Computed values

solid-phase Os<sub>3</sub>(CO)<sub>12</sub>, molecular crystal, space group P21/c, 4 formula units per primitive cell by rev-vdW-DF2 => average Os-C bond distance 1.937 angstrom, mean Os-Os bond length 2.916 Å, shortest intermolecular O···C distance 3.13 angstrom, shortest O···O contact between neighboring molecules 2.93 angstrom, shortest C···C contact between neighboring molecules 3.56 angstrom, shortest intermolecular Os···O distance 4.05 angstrom